DFT results

YAu6In2 (C2/m) by DFT (r2SCAN) → imaginary dielectric function ε2 (interband only) at 0.5 eV 95, imaginary dielectric function ε2 (interband only) at 0.75 eV 62, imaginary dielectric function ε2 (interband only) at 1 eV 48, imaginary dielectric function ε2 (interband only) at 1.25 eV 43, imaginary dielectric function ε2 (interband only) at 1.5 eV 36, imaginary dielectric function ε2 (interband only) at 2 eV 19
LiMn(CO3)2 (P-1) by r2SCAN+U → C–O nearest-neighbor distance 1.26 Å, Mn–O nearest-neighbor distance 1.95 Å, Li–O nearest-neighbor distance 2.06 Å
La2NiPdO6 (C2/m) by hybrid DFT (HSE06) → maximum absolute site-projected moment within Ni spheres 1.64 Bohr magnetons
Ba2Pt6GeSi (C2/m) by DFT (r2SCAN) → barium 5d density of states at the Fermi energy per eV per barium atom 0.13, platinum 5d density of states at the Fermi energy per eV per platinum atom 0.18, germanium 4s density of states at the Fermi energy per eV per germanium atom 0.024, germanium 4p density of states at the Fermi energy per eV per germanium atom 0.32, silicon 3p density of states at the Fermi energy per eV per silicon atom 0.27